[r²SCAN+rVV10] adsorbate-free Si(001)-(2×1), neutral Sb atom on Si's site, 2.36 nm² cell: mean length of the Sb atom's bonds to the host (in the sixth atomic layer) = 2.56 Å, mean length of the Sb atom's bonds to the host (in the ninth atomic layer) = 2.55 Å
[r²SCAN+rVV10] H-covered Ge(110), neutral Sb atom on Ge's site, 1.36 nm² cell: mean length of the Sb atom's bonds to the host (in the top atomic layer) = 2.79 Å, mean length of the Sb atom's bonds to the host (in the second atomic layer) = 2.64 Å, mean length of the Sb atom's bonds to the host (in the third atomic layer) = 2.63 Å, mean length of the Sb atom's bonds to the host (in the fourth atomic layer) = 2.63 Å, mean length of the Sb atom's bonds to the host (in the sixth atomic layer) = 2.63 Å, mean length of the Sb atom's bonds to the host (in the top atomic layer, without that site's H) = 2.64 Å